Computed values

| Crystal | Symmetry | Case | Functional | Remark | Pair interaction energy (negative = attractive) [eV] |
|---|---|---|---|---|---|
| Ga7NiSb8 | Fmm2 | close dopant pair | DFT-r2SCAN | doubtful | 0.031 |
| In3Ga2AlGeSb5 | C2 | close dopant pair | SCAN+rVV10 | doubtful: it includes the strain energy of another functional's geometry | 0.085 |
| SrMo6PS7 | R-3 | far pair | DFT-r2SCAN | doubtful: the cell, or its vacuum, may be too small for this result | -0.127 |
| Mg25Mn2Se27 | R3m | distant dopant pair | MACE-MPA-0 (machine-learned potential) | - | -0.022 |
| Au2SiSb5Se6 | Cm | far pair | DFT-HSE06 | doubtful: it includes the strain energy of another functional's geometry | 0.224 |
| K4Y2Sb2Se7I | Cm | close pair | mBEEF | doubtful: it includes the strain energy of another functional's geometry | -0.458 |
| Ga19Sn2P15Sb6 | Cm | close dopant pair | SevenNet-l3i5+D3(BJ) (machine-learned potential) | - | 0.118 |
| Zn8BS9 | Cm | middle impurity pair | CHGNet 0.3.0 (machine-learned potential) | - | -0.056 |
| La4Pt2Pd6Al7Ni | Amm2 | middle impurity pair | PET-MAD-S 1.6 (machine-learned potential) | - | -0.014 |
| Zr8Zn7Cu | I4/mmm | close pair | DFT-HSE06 | doubtful: it includes the strain energy of another functional's geometry | 0.093 |
| Sr4Pd6Cu2SnSb7 | Imm2 | far pair | DFT-PBEsol | doubtful: the cells may differ in a second way, such as a distortion that only some of them made, so their differences needn't come from the stated change | -0.057 |
| La2Ti13Se12 | C2/m | distant dopant pair | DFT-HSE06 | doubtful: it includes the strain energy of another functional's geometry | -1.742 |
| Mg11ScB4N12 | Cm | close dopant pair | optPBE-vdW | doubtful: it includes the strain energy of another functional's geometry | -0.012 |
| Rb4Ag2As2SeS7 | P1 | middle impurity pair | DFT-PBEsol | - | -0.033 |
| Ag4Hg2Sn2S5ClSe2 | P1 | close pair | vdW-DF2 | doubtful: it includes the strain energy of another functional's geometry | -0.653 |
| In2B25P27 | Imm2 | close dopant pair | vdW-DF3-opt2 | doubtful: it includes the strain energy of another functional's geometry | -0.337 |